DFT results

Calculations on SnMnFe2N [P4/mmm, No. 123] with DFT-PBEsol (remark: doubtful) yield a shear modulus (Hill average) of 72.73 GPa, a Young's modulus (Hill average) of 193.2 GPa, an elastic constant C11 of 338.0 GPa, an elastic constant C12 of 113.8 GPa, an elastic constant C13 of 111.1 GPa and an elastic constant C33 of 334.4 GPa.
With SCAN, we obtain for CsH [P63/mmc, No. 194] (remark: doubtful: it includes the strain energy of another functional's geometry) an energy of formation of -0.3 eV per atom. In the lab, CsH (rock-salt, Fm-3m) shows a formation enthalpy of -54.2 kJ/mol (298 K).
Calculations on Bi2SnZn [I-42d, No. 122] with optB86b-vdW (remark: doubtful: it includes the strain energy of another functional's geometry) yield an energy of formation of 0.1 eV per atom.
Calculations on the (110) surface of Hf2FePtSb2 [I-42d] (6.6 Å film) with vdW-DF-cx (remark: doubtful: it includes the strain energy of another functional's geometry) yield a surface energy of 2.0 J/m².
Calculations on a substitutional Ge impurity at the Al site in AlPtTcTi [F-43m, No. 216] (Ge doping level: 25%) with DFT-HSE06 yield a calculated widest gap near the Fermi level of 0.537 eV and a calculated gap between filled and empty levels of 0.000 eV.
Calculations on Cd substituting for Ga in perovskite YGaO3 [Pnma] (1 in 8) with DFT-HSE06 (remark: doubtful: it includes the strain energy of another functional's geometry) yield a substitution energy of 5.1 eV.
Calculations on AlCoTi [Cmcm, No. 63] with EAM (force field) (remark: doubtful: it relaxed to a cell whose proportions differ from the given one's by over 8%) yield a bulk modulus of 124 GPa.
Calculations on Ta2NbGaN [Cmc21] with DFT-r2SCAN yield a density of 12.47 g/cm³, a mean distance to the nearest neighbour of 2.263 Å, a lattice constant a of 3.287 Å, a lattice constant b of 10.57 Å, a lattice constant c of 8.258 Å and a mean distance from Ta to its 2 nearest neighbours of 2.161 Å.
With DFT-HSE06, we obtain for a (11-20)-oriented surface of PdTiGe [P63mc, No. 186] (8.4 Å slab) (remark: doubtful: the average over energy may be far from the value at the Fermi level itself, and can even change the other way) a density of states within about 0.2 eV of the Fermi level of 0.312 states/eV per atom.
Calculations on C40 VSi2 [P6222, No. 180] with OFR2 yield a calculated band gap of 0.0 eV. Experimentally, it has a band gap of 0 eV (a metal, no gap).
With r2SCAN+SOC, we obtain for a neutral Au antisite on the Ru site (site 2 of 3) in Ga6AuRu5 [Immm, No. 71] (24-atom simulation cell) a density of states within about 0.4 eV of the Fermi level of 0.240 states/eV per atom.
With HSEsol, we obtain for a (100) surface slab of CuCaP2 (film thickness ~10 Å, plane indexed on the ordered lattice) a work function of 3.9 eV.
With DFT (LDA), we obtain for a nanosheet of Ni2Se3S [C2/m, No. 12] (1 layer thick) a density of states within about 0.2 eV of the Fermi level of 0.282 states/eV per atom.
With vdW-DF3-opt2, we obtain for Pb substituting for Mg in Mg2GeO4 [Fd-3m] (1 in 16) a substitution energy of 6.2 eV.
With SOGGA, we obtain for Ti3TaRu2 [P4/mmm] a density of states within about 0.2 eV of the Fermi level of 0.666 states/eV per atom.
Calculations on a neutral Mo vacancy in TiMoAlC [P63mc] (32-atom cell, from the pure elements) with LAK (remark: doubtful: it includes the strain energy of another functional's geometry) yield a defect formation energy of 3.2 eV.